Calculated properties

compound	space group	case	theory	remark	result	experimental value
In at the Ge site of monolayer GeSe in its puckered, phosphorene-type phase (free-standing)	-	-	r²SCAN+rVV10	such values missed their lab check	(0/+) CTL above the VBM 0.26 eV; (0/+) CTL below the CBM 1.35 eV; (+1/0) transition level referenced to vacuum -4.73 eV; (-/0) CTL above the VBM 0.75 eV; (-/0) CTL below the CBM 0.86 eV; (0/-1) transition level referenced to vacuum -4.24 eV	-
freestanding 2H-phase WS<sub>2</sub> monolayer with one S atom replaced by W under 2% in-plane biaxial compression	-	-	HSE	the same atoms are lower as another defect; such values missed their lab check	(0/+) CTL above the VBM 0.91 eV; (0/+) CTL below the CBM 1.64 eV; (+1/0) transition level referenced to vacuum -5.12 eV; (-/0) CTL above the VBM 2.04 eV; (-/0) CTL below the CBM 0.51 eV; (0/-1) transition level referenced to vacuum -3.99 eV	-
molybdenite (MoS<sub>2</sub>)	P6<sub>3</sub>/mmc	Co in an interstitial position	HSE	a lower state may be missing; less sure for a partly filled d or f shell; a charge may not be stable; this method missed its lab check	(-/0) CTL above the VBM 1.38 eV; (-/0) CTL below the CBM 0.07 eV	-
GaP	-	O incorporated on the P sublattice, in its lowest form at each charge	HSE	not checked against measurements	(0/+) CTL above the VBM 1.39 eV; pressure coefficient of the energy separation from the VBM up to the (+1/0) level -17 meV/GPa; pressure coefficient of the (+1/0) transition level relative to the conduction band, as depth below the CBM -2 meV/GPa	GaP (F-43m): defect level above the valence band 1.4515 eV (single crystal, for O, donor, zero-phonon photoneutralization threshold, near liquid He temperature, photoluminescence excitation)
cubic CeO<sub>2</sub>	-	C incorporated on the Ce sublattice	DD-RSH-CAM	r2SCAN misplaces the host's 4f levels	(0/4+) CTL above the VBM 1.61 eV; (0/4+) CTL below the CBM 3.53 eV	-
HfO<sub>2</sub>	Pca2<sub>1</sub>	Re incorporated on the Hf sublattice	r²SCAN with HSE06 band edges	spin-orbit coupling matters here, and is left out; less sure for a partly filled d or f shell; the host's gap may be too narrow	(-/0) CTL above the VBM 4.22 eV; (-/0) CTL below the CBM 1.86 eV	-
N<sub>2</sub>OSi<sub>2</sub>	Cmc2<sub>1</sub>	Ru in an interstitial position	G0W0@r²SCAN + r²SCAN relaxation energies	a lower state may be missing; less sure for a partly filled d or f shell; the host's gap may be too narrow; not converged with the cell's size; not checked against measurements	(0/+) CTL above the VBM 4.02 eV; (-/0) CTL above the VBM 4.53 eV; (2-/-) CTL above the VBM 4.92 eV	-
Ge on Sn's site beside a vacancy of S in free-standing monolayer 1T-SnS2	-	-	dielectric-dependent range-separated hybrid r²SCAN	such values missed their lab check	(+/2+) CTL above the VBM 1.50 eV; (+/2+) CTL below the CBM 2.08 eV; (+2/+1) transition level referenced to vacuum -6.52 eV; (0/+) CTL above the VBM 1.89 eV; (0/+) CTL below the CBM 1.69 eV; (+1/0) transition level referenced to vacuum -6.13 eV	-